Simulation summary

r2SCAN+rVV10 with HSE06 band edges run on TlInSe₂(100) (I4/mcm)/CdS(101̄0) (P6₃mc) interface finished: valence offset (film less substrate) = 0.817 eV, conduction offset (film less substrate) = -0.426 eV
r2SCAN+rVV10 with HSE06 band edges run on ZnSiAs₂(100) (I4̄2d)/Si(110) (Fd3̄m) interface, fit 3 finished: valence offset (film less substrate) = -0.123 eV, conduction offset (film less substrate) = 0.455 eV
r2SCAN+rVV10 with HSE06 band edges run on Na₂Se(110) (Fm3̄m)/CuGaS₂(101) (I4̄2d) interface finished: valence offset (film less substrate) = -0.915 eV, conduction offset (film less substrate) = -0.152 eV
r2SCAN+rVV10 with HSE06 band edges run on Cmcm MgTi2O5(001) on Fm-3m KCl(110) finished: valence offset (film less substrate) = 0.205 eV, conduction offset (film less substrate) = -1.94 eV
r2SCAN+rVV10 with HSE06 band edges run on Th₃Sb₄(110) (I4̄3d)/Si(110) (Fd3̄m) interface finished: valence offset (film less substrate) = 0.244 eV, conduction offset (film less substrate) = -0.736 eV
r2SCAN+rVV10 with HSE06 band edges run on NiO(100) (Fm3̄m)/PbBrF(001) (P4/nmm) interface finished: valence offset (film less substrate) = 1.92 eV, conduction offset (film less substrate) = 3.29 eV
r2SCAN+rVV10 with HSE06 band edges run on CaZrO₃(010) (Pnma)/CuGaS₂(101) (I4̄2d) interface finished: valence offset (film less substrate) = -1.65 eV, conduction offset (film less substrate) = 1.79 eV
r2SCAN+rVV10 with HSE06 band edges run on F-43m AlSb(110) on Pnma GdGaO3(100) (remark: 4f levels left out) finished: valence offset (film less substrate) = 3.19 eV, conduction offset (film less substrate) = -1.08 eV
r2SCAN+rVV10 with HSE06 band edges run on ZnGa₂Se₄(100) (I4̄)/Ga₂AsP(001) (P4̄m2) [zincblende (100)] interface finished: valence offset (film less substrate) = -1.34 eV, conduction offset (film less substrate) = -0.668 eV
r2SCAN+rVV10 with HSE06 band edges run on La₂O₃(110) (Ia3̄)/BaZrO₃(110) (Pm3̄m) interface finished: valence offset (film less substrate) = 0.523 eV, conduction offset (film less substrate) = 0.754 eV
r2SCAN+rVV10 with HSE06 band edges run on Ba₂ZrO₄(001) (I4/mmm)/NaBr(100) (Fm3̄m) interface finished: valence offset (film less substrate) = 0.112 eV, conduction offset (film less substrate) = -0.616 eV
r2SCAN+rVV10 with HSE06 band edges run on InVO₄(010) (Cmcm)/KPrO₂(0001) (R3̄m) interface (remark: 4f levels left out) finished: valence offset (film less substrate) = -3.58 eV, conduction offset (film less substrate) = -3.96 eV
r2SCAN+rVV10 with HSE06 band edges run on Gd₃GaO₆(110) (Cmc2₁)/SiO₂(101̄0) (P3₂21) interface (remark: 4f levels left out) finished: valence offset (film less substrate) = 1.68 eV, conduction offset (film less substrate) = -0.859 eV
r2SCAN+rVV10 with HSE06 band edges run on LaOBr(001) (P4/nmm)/Ge(100) (Fd3̄m) interface, fit 4 finished: valence offset (film less substrate) = -3.34 eV, conduction offset (film less substrate) = 1.01 eV
r2SCAN+rVV10 with HSE06 band edges run on Pnma YCuS2(100) on Fd-3m C(111) finished: valence offset (film less substrate) = 0.791 eV, conduction offset (film less substrate) = -1.86 eV
r2SCAN+rVV10 with HSE06 band edges run on TlAgTe(001) (Pnma)/MgS(100) (Fm3̄m) interface finished: valence offset (film less substrate) = 1.70 eV, conduction offset (film less substrate) = -1.26 eV